1. cubic Fe<sub>2</sub>Co in #227: optB86b-vdW formation energy 0.21 eV per atom
2. BeZn3Se2Te2 in Pmm2, at 1.5 GPa: HSE calculated band gap 2.44 eV
3. trigonal palladium(IV) oxide in #164, fixed NiO<sub>2</sub> cell: LDA+U calculated band gap 0.91 eV
4. monoclinic ZnCd<sub>3</sub>SSe<sub>2</sub>Te in #8, uniaxially strained by +3% along [010]: GGA-PBEsol (remark: without LO-TO splitting) highest zone-center phonon frequency 266 cm⁻¹
5. Zn2Pb3Te5 in I-4m2, on the lattice of Zn2Hg3Te5: r²SCAN lowest optical phonon at the zone centre (negative if imaginary) -54.26 cm⁻¹
6. monoclinic Ga<sub>2</sub>AlN<sub>2</sub>As in #8: PET-OMAD-S (machine-learned potential) formation energy -0.52 eV per atom
7. tetragonal germanium(IV) oxide in #141: HSE calculated band gap 4.44 eV [expt.: GeO2 (rutile, P42/mnm): band gap 4.68 eV]
8. Ga<sub>2</sub>InAlP<sub>3</sub>As in Cm, #8: GAM calculated band gap 1.45 eV